Calculated properties

We ran a collision-limit estimate on PBE0-D3(BJ) on the gas-phase reaction [Lu(OiPr)3]2 → 2 Lu(OiPr)3 (remark: not checked against measurements) and found that its log10 of an upper bound on the high-pressure rate constant in s⁻¹ (200 °C) is -10.0, its log10 of an upper bound on the high-pressure rate constant in s⁻¹ (300 °C) is -4.0 and its log10 of an upper bound on the high-pressure rate constant in s⁻¹ (400 °C) is 0.2. When the gas-phase reaction GaF3(PH3) → GaF3 + PH3 is calculated with a collision-limit estimate on ωB97M-V//PBE0-D3(BJ) (remark: not checked against measurements), the log10 of an upper bound on the high-pressure rate constant in s⁻¹ (200 °C) is 7.9, the log10 of an upper bound on the high-pressure rate constant in s⁻¹ (300 °C) is 9.5 and the log10 of an upper bound on the high-pressure rate constant in s⁻¹ (400 °C) is 10.6. We ran a collision-limit estimate on r²SCAN-D4//PBE0-D3(BJ) on the gas-phase reaction Sr(OiPr)2 → Sr(OiPr) + OiPr (remark: not checked against measurements) and found that its log10 of an upper bound on the high-pressure rate constant in s⁻¹ (200 °C) is -22.2, its log10 of an upper bound on the high-pressure rate constant in s⁻¹ (300 °C) is -15.1 and its log10 of an upper bound on the high-pressure rate constant in s⁻¹ (400 °C) is -10.1. We ran a collision-limit estimate on ωB97M(2)//PBE0-D3(BJ) on the gas-phase reaction BH3(SMe2) → BH3 + Me2S (remark: not checked against measurements) and found that its log10 of an upper bound on the high-pressure rate constant in s⁻¹ (200 °C) is 5.6, its log10 of an upper bound on the high-pressure rate constant in s⁻¹ (300 °C) is 7.6 and its log10 of an upper bound on the high-pressure rate constant in s⁻¹ (400 °C) is 9.0. We ran a collision-limit estimate on PBE0-D3(BJ) on the gas-phase reaction PMe2(NH2) → PMe2 + NH2 (remark: not checked against measurements) and found that its log10 of an upper bound on the high-pressure rate constant in s⁻¹ (200 °C) is -17.9, its log10 of an upper bound on the high-pressure rate constant in s⁻¹ (300 °C) is -11.6 and its log10 of an upper bound on the high-pressure rate constant in s⁻¹ (400 °C) is -7.2. We ran a collision-limit estimate on CCSD(T)//PBE0-D3(BJ) on the gas-phase reaction GaMe2Et → GaMeEt + Me (remark: not checked against measurements) and found that its log10 of an upper bound on the high-pressure rate constant in s⁻¹ (200 °C) is -17.1, its log10 of an upper bound on the high-pressure rate constant in s⁻¹ (300 °C) is -11.0 and its log10 of an upper bound on the high-pressure rate constant in s⁻¹ (400 °C) is -6.7. When the gas-phase reaction TiCl3(NEt2) → TiCl3 + NEt2 is calculated with a collision-limit estimate on CCSD(T)//PBE0-D3(BJ) (remark: not checked against measurements), the log10 of an upper bound on the high-pressure rate constant in s⁻¹ (200 °C) is -16.4, the log10 of an upper bound on the high-pressure rate constant in s⁻¹ (300 °C) is -10.2 and the log10 of an upper bound on the high-pressure rate constant in s⁻¹ (400 °C) is -5.8. When the gas-phase reaction Sr(dmap)2 → Sr(dmap) + dmap (dmap: 1-dimethylamino-2-propoxo) is calculated with a collision-limit estimate on r²SCAN-D4//PBE0-D3(BJ) (remark: not checked against measurements), the log10 of an upper bound on the high-pressure rate constant in s⁻¹ (200 °C) is -22.1, the log10 of an upper bound on the high-pressure rate constant in s⁻¹ (300 °C) is -14.5 and the log10 of an upper bound on the high-pressure rate constant in s⁻¹ (400 °C) is -9.1. We ran a collision-limit estimate on ωB97M(2)//PBE0-D3(BJ) on the gas-phase reaction CoCl(CO)4 → Co(CO)4 + Cl (remark: not checked against measurements; a ground state's spin is unsure) and found that its log10 of an upper bound on the high-pressure rate constant in s⁻¹ (200 °C) is -10.5, its log10 of an upper bound on the high-pressure rate constant in s⁻¹ (300 °C) is -5.7 and its log10 of an upper bound on the high-pressure rate constant in s⁻¹ (400 °C) is -2.3. When the gas-phase reaction AlMe2(NMe2) → AlMe(NMe2) + Me is calculated with a collision-limit estimate on ωB97M(2)//PBE0-D3(BJ) (remark: not checked against measurements), the log10 of an upper bound on the high-pressure rate constant in s⁻¹ (200 °C) is -20.9, the log10 of an upper bound on the high-pressure rate constant in s⁻¹ (300 °C) is -14.0 and the log10 of an upper bound on the high-pressure rate constant in s⁻¹ (400 °C) is -9.2. When the gas-phase reaction Os(CO)5 → Os(CO)4 + CO is calculated with a collision-limit estimate on ωB97M(2)//PBE0-D3(BJ) (remark: not checked against measurements), the log10 of an upper bound on the high-pressure rate constant in s⁻¹ (200 °C) is -1.5, the log10 of an upper bound on the high-pressure rate constant in s⁻¹ (300 °C) is 1.9 and the log10 of an upper bound on the high-pressure rate constant in s⁻¹ (400 °C) is 4.3. We ran a collision-limit estimate on PBE0-D3(BJ) on the gas-phase reaction YCl2(NHtBu) → YCl2 + NHtBu (remark: not checked against measurements) and found that its log10 of an upper bound on the high-pressure rate constant in s⁻¹ (200 °C) is -23.2, its log10 of an upper bound on the high-pressure rate constant in s⁻¹ (300 °C) is -15.7 and its log10 of an upper bound on the high-pressure rate constant in s⁻¹ (400 °C) is -10.5. When the gas-phase reaction Rh(allyl)(chd) → Rh(chd) + allyl (chd: 1,3-cyclohexadiene) is calculated with a collision-limit estimate on ωB97M-V//PBE0-D3(BJ) (remark: not checked against measurements; unsure, as CCSD(T) disagrees; a structure keeps a stray imaginary mode), the log10 of an upper bound on the high-pressure rate constant in s⁻¹ (200 °C) is -16.6, the log10 of an upper bound on the high-pressure rate constant in s⁻¹ (300 °C) is -10.2 and the log10 of an upper bound on the high-pressure rate constant in s⁻¹ (400 °C) is -5.7. We ran a collision-limit estimate on CCSD(T)//PBE0-D3(BJ) on the gas-phase reaction W(C2H4)(CO)5 → W(C2H4)(CO)4 + CO (remark: not checked against measurements) and found that its log10 of an upper bound on the high-pressure rate constant in s⁻¹ (200 °C) is 1.2, its log10 of an upper bound on the high-pressure rate constant in s⁻¹ (300 °C) is 4.2 and its log10 of an upper bound on the high-pressure rate constant in s⁻¹ (400 °C) is 6.2. When the gas-phase reaction HfCp2Cl2 → HfCpCl2 + Cp is calculated with a collision-limit estimate on CCSD(T)//PBE0-D3(BJ) (remark: not checked against measurements), the log10 of an upper bound on the high-pressure rate constant in s⁻¹ (200 °C) is -21.9, the log10 of an upper bound on the high-pressure rate constant in s⁻¹ (300 °C) is -14.5 and the log10 of an upper bound on the high-pressure rate constant in s⁻¹ (400 °C) is -9.3. We ran a collision-limit estimate on ωB97M-V//PBE0-D3(BJ) on the gas-phase reaction AlH2(NEtMe) → AlH2 + NEtMe (remark: not checked against measurements) and found that its log10 of an upper bound on the high-pressure rate constant in s⁻¹ (200 °C) is -25.4, its log10 of an upper bound on the high-pressure rate constant in s⁻¹ (300 °C) is -17.7 and its log10 of an upper bound on the high-pressure rate constant in s⁻¹ (400 °C) is -12.3. We ran a collision-limit estimate on ωB97M(2)//PBE0-D3(BJ) on the gas-phase reaction Ti(SiH3)Cl3 → TiCl3 + SiH3 (remark: not checked against measurements) and found that its log10 of an upper bound on the high-pressure rate constant in s⁻¹ (200 °C) is -0.8, its log10 of an upper bound on the high-pressure rate constant in s⁻¹ (300 °C) is 2.5 and its log10 of an upper bound on the high-pressure rate constant in s⁻¹ (400 °C) is 4.8. We ran a collision-limit estimate on CCSD(T)//PBE0-D3(BJ) on the gas-phase reaction Ru(Me-amd)2(CO)2 → Ru(Me-amd)(CO)2 + Me-amd (Me-amd: N,N'-dimethylacetamidinato) (remark: not checked against measurements; the program warned about an electronic state) and found that its log10 of an upper bound on the high-pressure rate constant in s⁻¹ (200 °C) is -15.4, its log10 of an upper bound on the high-pressure rate constant in s⁻¹ (300 °C) is -8.9 and its log10 of an upper bound on the high-pressure rate constant in s⁻¹ (400 °C) is -4.3. When the gas-phase reaction SbMe2(iPr) → SbMe2 + iPr is calculated with a collision-limit estimate on ωB97M(2)//PBE0-D3(BJ) (remark: not checked against measurements), the log10 of an upper bound on the high-pressure rate constant in s⁻¹ (200 °C) is -5.8, the log10 of an upper bound on the high-pressure rate constant in s⁻¹ (300 °C) is -1.3 and the log10 of an upper bound on the high-pressure rate constant in s⁻¹ (400 °C) is 1.8. We ran a collision-limit estimate on r²SCAN-D4//PBE0-D3(BJ) on the gas-phase reaction Si(iBu)Cl3 → SiCl3 + iBu (remark: not checked against measurements) and found that its log10 of an upper bound on the high-pressure rate constant in s⁻¹ (200 °C) is -17.9, its log10 of an upper bound on the high-pressure rate constant in s⁻¹ (300 °C) is -11.2 and its log10 of an upper bound on the high-pressure rate constant in s⁻¹ (400 °C) is -6.5. We ran a collision-limit estimate on ωB97M(2)//PBE0-D3(BJ) on the gas-phase reaction GaCl(NMe2)2 → GaCl(NMe2) + NMe2 (remark: not checked against measurements) and found that its log10 of an upper bound on the high-pressure rate constant in s⁻¹ (200 °C) is -14.6, its log10 of an upper bound on the high-pressure rate constant in s⁻¹ (300 °C) is -8.6 and its log10 of an upper bound on the high-pressure rate constant in s⁻¹ (400 °C) is -4.4. When the gas-phase reaction HfCp2Cl2 → HfCp2Cl + Cl is calculated with a collision-limit estimate on ωB97M-V//PBE0-D3(BJ) (remark: not checked against measurements), the log10 of an upper bound on the high-pressure rate constant in s⁻¹ (200 °C) is -32.9, the log10 of an upper bound on the high-pressure rate constant in s⁻¹ (300 °C) is -24.2 and the log10 of an upper bound on the high-pressure rate constant in s⁻¹ (400 °C) is -18.1. We ran a collision-limit estimate on ωB97M-V//PBE0-D3(BJ) on the gas-phase reaction Si(NMe2)3(OAc) → Si(NMe2)3 + OAc (remark: not checked against measurements) and found that its log10 of an upper bound on the high-pressure rate constant in s⁻¹ (200 °C) is -38.5, its log10 of an upper bound on the high-pressure rate constant in s⁻¹ (300 °C) is -28.2 and its log10 of an upper bound on the high-pressure rate constant in s⁻¹ (400 °C) is -20.9. We ran a collision-limit estimate on PBE0-D3(BJ) on the gas-phase reaction [AlMe2Cl]2 → 2 AlMe2Cl (remark: not checked against measurements) and found that its log10 of an upper bound on the high-pressure rate constant in s⁻¹ (200 °C) is 4.8, its log10 of an upper bound on the high-pressure rate constant in s⁻¹ (300 °C) is 7.2 and its log10 of an upper bound on the high-pressure rate constant in s⁻¹ (400 °C) is 8.9.